Simulation summary

With PET-OMat-S+D3(BJ) (machine-learned potential), we obtain for Ag2HgGeTeSSe2 (P1, No. 1) an excess enthalpy over a mechanical mixture of C2 Ag2HgGeS2Se2 and C2 Ag2HgGeTe2Se2 of 5.331 meV atom⁻¹.
With CAM-B3LYP, we obtain for ordered Ag2HgGeTe1.5S0.5Se2 (P1, No. 1) (remark: doubtful: it includes the strain energy of another functional's geometry) an excess enthalpy over a mechanical mixture of C2 Ag2HgGeS2Se2 and C2 Ag2HgGeTe2Se2 of 10.88 meV atom⁻¹.